Compound, Space group, System, Theory, Remark, Result
near-interfacial V_Ge center in an Al2O3-on-Ge(001) stack, -, "7.6 Å inside the Ge at interface 1, the upper (001) face against Al2O3, a site bonded to 4 Ge, Fermi level at Ge VBM, with Ge as reservoir", r2SCAN, one site in one model; a nearby site is lower; a lower state of another sort isn't counted; not converged with the cell's size; not checked against measurements, formation energy (charge -3) 2.82 eV
AlN, -, "pair made of zirconium replacing aluminum and zirconium replacing aluminum, charge -1, spin 1/2, about Cs symmetry, nucleus: Al with 4 N at 1.80 to 1.92 Å, 3.2 Å from the atom with the most spin, mean of 2 alike", r2SCAN on HSE06 geometries, -, quadrupole coupling eQVzz/h of ²⁷Al -4.84 MHz; net spin on the atom (in its Voronoi cell) 0.006 electrons
Ni2Al3, P-3m1, "Cr migration by the vacancy mechanism, on Al's site, paired with a vacancy of Al", optB86b-vdW on r2SCAN geometries, not checked against measurements, solute-vacancy binding energy (positive if they attract) 0.06 eV
Mo3Si, No. 223, "one C atom captured by the Mo monovacancy, C adjacent to 1 Si and 5 Mo, including the cost of creating the vacancy, CH4 as C source with H2 as by-product, elemental reservoir for the removed Mo", r2SCAN+rVV10 on rescaled r2SCAN geometries, not checked against measurements, solution energy (without zero-point energy) 4.84 eV; solution energy (with zero-point energy from r2SCAN) 4.24 eV
SiBr3NH2 + NH3 → SiBr2(NH2)2 + HBr protolysis transition state in the gas phase, -, on the S = 0 spin surface, ωB97X-D3(BJ), -, Si-Br distance (breaking bond) 3.16 Å; Si-Br Mayer bond order (breaking bond) 0.25; H-N distance (breaking bond) 1.08 Å; H-N Mayer bond order (breaking bond) 0.77; Si-N distance (forming bond) 1.84 Å; Si-N Mayer bond order (forming bond) 0.89
bare TiO2 anatase (101) surface, -, "F atom (bonded to Si; one of 2 alike) of intact adsorbed SiF4, adsorbate coverage of 0.86 per nm²", HSE06 ΔSCF on r2SCAN+rVV10 geometries, "not checked against measurements; at best metastable, as a reacted form is lower", core-level F 1s binding-energy shift (relative to F bonded to Si in gaseous SiF4) -3.01 eV
H-covered C(110) diamond, -, "reaction NH2(g) + H* → NH3(g) (abstraction by a radical) at a surface C atom, lateral cell area of 1.07 nm²", r2SCAN+rVV10, -, zero-point correction to the activation barrier (from the adsorbed state) -0.08 eV; zero-point correction to the transition-state energy (relative to the separated reactants) -0.03 eV; zero-point correction to the adsorption energy before reaction 0.04 eV; zero-point correction to the reaction energy (from the separated reactants to the separated products) 0.06 eV
amorphous SiO2 with 4.1 OH per nm², -, "band of the Si-O stretch of OH bonded to Si (mixed with the Si-O stretch of O bonded to Hf and Si; the higher in wavenumber of 2 such; one mode per cell) at the reacting site after the step O-H* + O-HfCl3* → (O)2HfCl2* + HCl (earlier: HfCl4 binds at O-H and loses Cl as HCl), 1.5 nm² cell", PBEsol, "not checked against measurements; one small patch, and a learned potential made the glass; the product may have lower forms; rough, from few k-points", "infrared intensity (per cell, summed over both in-plane directions) 420 km/mol"
hydroxylated alpha-Al2O3(0001) with 5.1 singly coordinated (terminal) OH and 5.1 bridging OH per nm², -, "reaction O-H* + ZrCp(NMe2)3 → O-Zr(C5H5)(NMe2)2* + HNMe2 (first ligand exchange), lateral cell area of 1.37 nm²", r2SCAN+rVV10, not checked against measurements, "adsorption energy before reaction (negative if bound) -1.75 eV; reaction energy (from the separated reactants to the separated products, at the best site found) -1.82 eV"
dissociation of adsorbed N2H4 into adsorbed NH2NH and H on Rh(211) at an EtCp precoverage of 1.7 nm⁻², -, lateral cell area: 1.78 nm², r2SCAN+rVV10//rev-vdW-DF2, the same calculation in rev-vdW-DF2 missed its lab check on clean surfaces' barriers; the slab's lower magnetic state isn't used; the clean surface's cell may differ in width, "energy of the transition state less that on the clean surface, both relative to the gas 0.26 eV"
the reaction CHC* → CH* + C* on Al/Co-terminated CoAl(110), -, -, harmonic transition-state theory on r2SCAN+rVV10//rev-vdW-DF2, the same calculation in rev-vdW-DF2 missed its lab check on barriers; the slab's lower magnetic state isn't used, "log10 of the backward rate constant in s⁻¹ (300 °C, per site at unit coverages) -2.1"
a-GaZnO (Ga:Zn = 1:2), -, "O atom (of a hydroxyl; neighbours Ga at 1.85 Å (which has 4 O), Zn at 2.00 Å (4 O), Zn at 2.32 Å (5 O); H at 1.002 Å; 1.0 Å from the defect) at interstitial H (charge +1; as a hydroxyl; nearest metals Zn at 2.2 Å, Ga at 2.5 Å, Zn at 2.5 Å, Zn at 2.9 Å and Ga at 3.0 Å)", r2SCAN ΔSCF, "a learned potential made the glass; without the cell's charged background, about 0.2 eV higher per unit of positive charge", core-level O 1s binding-energy shift (relative to its element's mean in the defect-free film) 1.11 eV
GeSe2 (amorphous), -, "one HCl molecule, closest guest–host pair H···Se at 2.02 Å, in one cell's bottleneck centred 1.99 Å from the nearest atom of the glass without the guest", transition-state theory on r2SCAN+rVV10, not checked against measurements; a learned potential made the glass; may hold only below about 10^4 Pa; a lower path may be missing; uncertain by an order of magnitude or more; a real film may be far more permeable, "log10 of the permeability in mol/(m s Pa) (that cell's, dilute gas, 25 °C) -24.2"
amorphous phase of In-Ga-Zn-O with 1:2:1 cation stoichiometry, -, "O atom (bonded to 1 In, 1 Ga and 2 Zn at 1.88 to 2.32 Å) (the lower in coupling of 2 such), defect-free, melt-quenched sample 5", r2SCAN, such values missed their lab check; a learned potential made the glass, quadrupole coupling C_Q of ¹⁷O -2.75 MHz; field-gradient asymmetry η 0.75
Cu, No. 225, "iodine atoms randomly occupying copper lattice sites, c = 5.8/100 per lattice site", r2SCAN on PBEsol geometries, "the lattice partly rebuilt itself on relaxing; a cell changed shape, which a film might not allow; not fully relaxed", density of states at the Fermi level 0.27 states/(eV atom)
oxygen interstitial (O_i) in a-In-Ga-Zn-O with In:Ga:Zn = 1:4:1, -, "at a site where it rests at charge 0 as a peroxide ion, with O bonded to Ga at 2.06 Å, In at 2.26 Å, Zn at 2.29 Å, and O bonded to Ga at 1.97 Å, In at 2.17 Å", r2SCAN, "a learned potential made the glass; not checked against measurements, and a related check on crystals missed; a single hole may be bound too weakly; one site in one model", transition level above valence band (-1/-2) 0.67 eV
a free-standing (101) film of 6 cation layers cut from anatase (I41/amd) TiO2, -, "2×1 cell, bare, doped with 2 Y for Ti and 1 O vacancy per 39 Å² cell, dopants in the middle layers", LDA on r2SCAN+rVV10 geometries, not checked against measurements, solution energy (taking up bixbyite Y2O3 and giving off rutile TiO2) 1.152 eV per Y; magnitude of the change on doping in the vacuum-level step 0.16 eV
the aqueous reaction H2O2 + Hf(OH)3(NHHf(OH)3) → Hf(OH)3(OOH) + Hf(OH)3(NH2), -, "undissociated molecules at 1 mol/L in pure water, no explicit solvent", r2SCAN-D4/SMD//B3LYP-D4, checked against only a few measurements, Gibbs energy of reaction at 25 °C -69.7 kJ/mol
interstitial O near the interfaces of the Si(110)/SiO2/HfO2 stack, -, "1.1 Å into the amorphous HfO2 from interface 3, the second interface of SiO2 with HfO2, bonded to 3 Hf + 1 O at charge 0, bonded to 2 Hf at charge -2", TASK, one site in one model; its depth differs with its charge; the same calculation in HSE06 missed its lab check, effective correlation energy U (charge -1) 0.13 eV
2H-MoSe2, -, scandium replacing molybdenum, HSE06, -, "distance from the Sc atom to its nearest neighbour, Se (charge 0) 2.60 Å; displacement of the Sc atom from the lattice site (charge 0) 0.01 Å; distance from the Sc atom to its nearest neighbour, Se (charge -1) 2.59 Å; displacement of the Sc atom from the lattice site (charge -1) 0.02 Å; distance from the Sc atom to its nearest neighbour, Se (charge -2) 2.60 Å; displacement of the Sc atom from the lattice site (charge -2) 0.02 Å"
Ge, -, "gallium-vacancy complex, global-minimum configuration found for each charge state", HSE06, the spin is unsure, transition level above valence band (-1/-2) 0.44 eV; pressure coefficient of the transition level's height above the valence band (-1/-2) -7 meV/GPa; pressure coefficient of the transition level's depth below the conduction band (-1/-2) 57 meV/GPa
amorphous phase of In-Ga-Zn-O with 3:1:1 cation stoichiometry, -, "O atom (bonded to 1 In and 2 Ga; 2.93 Å from the defect) at interstitial H (charge -1; as a hydroxyl; nearest metals In at 2.7 Å, In at 2.7 Å, In at 2.7 Å, In at 2.8 Å and Ga at 3.1 Å)", HSE06 on r2SCAN geometries, "such values missed their lab check; a learned potential made the glass; metals trap two of the electrons, and in HSE06 such forms are almost never as stable as charge +1; includes a lasting rearrangement of the glass", quadrupole coupling C_Q of ¹⁷O 5.26 MHz
an O vacancy near the interface of orthorhombic HfO2(100) on amorphous SiO2, -, "4.4 Å into the amorphous SiO2 from interface 1, at a site bonded to 2 Si", r2SCAN, one site in one model; a metastable level in HSE06; the same calculation in HSE06 missed its lab check, transition level above valence band of orthorhombic HfO2 (+1/0) 3.46 eV
diffusion of the pair of substitutional S and a vacancy on Si sites along the coincidence interface of tetragonal MoSi2(110) with Ru(0001), -, "matched at 7:19 surface cells, rotated by 4.2°, Ru strained by 1.6% and 1.3%", PBEsol, the same calculation in r2SCAN missed its lab check; an idealized interface, segregation energy from the same defect in bulk MoSi2 (negative if bound) -0.94 eV
a-InGaZnO4, -, "In atom (bonded to 6 O; 2.66 Å from the defect) at interstitial H (charge +1; as a hydroxyl; nearest metals Zn at 2.6 Å, In at 2.6 Å, Ga at 2.6 Å, In at 2.7 Å and Zn at 2.8 Å)", HSE06 on r2SCAN geometries, "such values missed their lab check, which had only other elements; a learned potential made the glass; includes a lasting rearrangement of the glass; the sign means little, as η is near 1", quadrupole coupling C_Q of ¹¹⁵In -128 MHz
protonolysis reaction W(CH3)4(NH2)2(g) + NH3(g) → W(CH3)3(NH2)3(g) + CH4(g), -, -, ωB97X-D3(BJ), -, "activation entropy at 298 K and 1 bar (from separated reactants, singlet path) -170.5 J/(mol K); zero-point contribution to the activation enthalpy (from separated reactants, singlet path) 3.1 kJ/mol"
gas-phase dissociative electron attachment e⁻ + Se(NH2)(NEt2) → Se(NH2)⁻ + NEt2, -, -, PBE0-D3(BJ)//ωB97X-D3(BJ), not checked against measurements, thermochemical threshold energy at 0 K 0.57 eV
rutile GeO2, -, "zinc replacing germanium, N↑ − N↓ equivalent to 1 μB at q = -1 and 0 μB at q = -2", HISS, this method missed its lab check, transition level above valence band (-1/-2) 1.28 eV; transition level below conduction band (-1/-2) 3.76 eV
N on Si's site with added H near the interface of SiO2 on Si0.75Ge0.25(001) strained to Si, -, 2.4 Å into the Si0.75Ge0.25 from interface 1, HISS, one site in one model; includes a wider rearrangement of the stack; the same calculation in HSE06 missed its lab check, transition level above valence band of Si0.75Ge0.25 (+1/0) 0.07 eV; transition level above valence band of Si0.75Ge0.25 (0/-1) 0.89 eV
gas-phase HCl activation by Ru(PF3)4 through oxidative addition to yield RuHCl(PF3)4, -, -, ωB97X-D3(BJ), -, Hirshfeld charge on the Ru in the first reactant -0.05 e; Cl-H distance (reacting bond in the second reactant) 1.28 Å; Cl-H Mayer bond order (reacting bond in the second reactant) 0.99; Hirshfeld charge on the Cl in the second reactant -0.13 e
protonolysis reaction WOCl3F(g) + HF(g) → WOCl2F2(g) + HCl(g), -, -, transition-state theory with Eckart tunneling on ωB97M-V//ωB97X-D3(BJ), this method missed its lab check on rates, "log10 of the reaction probability per collision (100 °C, high-pressure limit) -7.1; log10 of the reaction probability per collision (200 °C, high-pressure limit) -6.5; log10 of the reaction probability per collision (300 °C, high-pressure limit) -6.1; log10 of the reaction probability per collision (400 °C, high-pressure limit) -5.8"
RhSi, No. 198, "B20 structure, (001)[100] slip system sheared, remaining stresses relaxed", r2SCAN, -, "lowest phonon frequency (of the zone-centre optical modes, negative if imaginary, at 15.8% shear strain) 2.92 THz"